{"formula": "Cs2RbSbBr6", "sg": "Fm-3m", "xc": "HSEsol", "magnetic moment [μB per atom]": 0.00}
{"formula": "CaRhIn", "sg": "Pnma", "xc": "DFT-r2SCAN", "magnetic moment [μB per atom]": 0.00}
{"formula": "LiAuIn2Te4", "sg": "I-4", "xc": "DFT-r2SCAN", "magnetic moment [μB per atom]": 0.00}
{"formula": "Sc2CaCs2S5", "sg": "R3m", "xc": "r²SCAN+rVV10", "magnetic moment [μB per atom]": 0.00}
{"formula": "LiBeCO3F", "sg": "P31c", "xc": "DFT-HSE06", "magnetic moment [μB per atom]": 0.00}
{"formula": "Al2SrSe4", "sg": "I422", "xc": "r²SCAN+rVV10", "magnetic moment [μB per atom]": 0.00}
{"formula": "MgAgF5", "sg": "Imma", "xc": "DFT-r2SCAN", "magnetic moment [μB per atom]": 0.00}
{"formula": "PbPt5Ru4", "sg": "Cmmm", "xc": "DFT-PBE", "magnetic moment [μB per atom]": 0.00}
{"formula": "BiCuNa2", "sg": "Cmcm", "xc": "DFT-r2SCAN", "magnetic moment [μB per atom]": 0.00}
{"formula": "PbRbCl2F", "sg": "Amm2", "xc": "DFT-HSE06", "magnetic moment [μB per atom]": 0.00}
{"formula": "RaBa3Ta2O9", "sg": "P321", "xc": "DFT-r2SCAN", "magnetic moment [μB per atom]": 0.00}
{"formula": "RhTe6Br3", "sg": "R-3c", "xc": "r²SCAN+rVV10", "magnetic moment [μB per atom]": 0.00}
{"formula": "CaCO3", "sg": "P2_12_12_1", "xc": "DFT-HSE06", "magnetic moment [μB per atom]": 0.00}
{"formula": "CuBr", "sg": "Cmme", "xc": "HSE06+D3", "magnetic moment [μB per atom]": 0.00}
{"formula": "Fe2SbO6", "sg": "P42nm", "xc": "DFT-r2SCAN", "magnetic moment [μB per atom]": 0.00}
{"formula": "NiNaSe2", "sg": "R-3m", "xc": "r²SCAN+rVV10", "magnetic moment [μB per atom]": 0.25}
{"formula": "Y2LaC6", "sg": "C2/m", "xc": "DFT-r2SCAN", "magnetic moment [μB per atom]": 0.00}
{"formula": "Os3Ti", "sg": "Pm-3m", "xc": "DFT-PBE", "magnetic moment [μB per atom]": 0.00}
{"formula": "NaCsAs2O6", "sg": "C2", "xc": "DFT-r2SCAN", "magnetic moment [μB per atom]": 0.00}
{"formula": "AuCdRbS2", "sg": "Pcca", "xc": "DFT-PBE", "magnetic moment [μB per atom]": 0.00}
{"formula": "Sn3La5", "sg": "I4/mcm", "xc": "DFT-PBE", "magnetic moment [μB per atom]": 0.13}
{"formula": "PmLuO3", "sg": "R3c", "xc": "DFT-r2SCAN", "remark": "4f moments left out", "magnetic moment [μB per atom]": 0.00}
{"formula": "LaYAl2", "sg": "P21/m", "xc": "DFT-r2SCAN", "magnetic moment [μB per atom]": 0.14}
{"formula": "Tl2AgFeF6", "sg": "Fm-3m", "xc": "r²SCAN+rVV10", "magnetic moment [μB per atom]": 0.00}
{"formula": "Zr2KGe2Te2", "sg": "I4/mmm", "xc": "DFT-r2SCAN", "magnetic moment [μB per atom]": 0.00}
{"formula": "Rh3CeB2", "sg": "P6/mmm", "xc": "DFT-PBE", "magnetic moment [μB per atom]": 0.11, "measured": "saturation moment per atom 0.0633 μB (ground state)"}
{"formula": "Tl2HgO2", "sg": "Cmce", "xc": "rev-vdW-DF2", "magnetic moment [μB per atom]": 0.00}
{"formula": "HfLiRbO3", "sg": "C2/m", "xc": "r²SCANh", "magnetic moment [μB per atom]": 0.00}
{"formula": "Bi2SeS", "sg": "P3m1", "xc": "r²SCAN+rVV10", "magnetic moment [μB per atom]": 0.00}
{"formula": "Ti3Co4Rh2Sn3", "sg": "I4/mmm", "xc": "DFT-r2SCAN", "magnetic moment [μB per atom]": 0.50}
{"formula": "VCuO2", "sg": "R-3m", "xc": "DFT-r2SCAN", "magnetic moment [μB per atom]": 0.00}
{"formula": "tetragonal CoMg2H5", "xc": "DFT-r2SCAN", "magnetic moment [μB per atom]": 0.00}